DFT results

compound; space group; system; method; result
RbSr3Cu11AuO16; No. 8; -; HSE06; volume 14.4 A^3/atom
NiPd4Al; Cmmm; neutral Ni vacancy; r2SCAN; change in net magnetic moment per vacancy 1.33 μB
Cu3VO4; No. 2; -; r2SCAN+U; "maximum local magnetic moment 0.84 μB; net magnetization 0.00 T; magnetic energy difference ΔE = E_other − EFM (lowest-energy other order) -7 meV per magnetic atom"
alpha-Cu(NO3)2; -; -; r2SCAN+U+rVV10; calculated minimum vertical gap between the valence and conduction bands 2.20 eV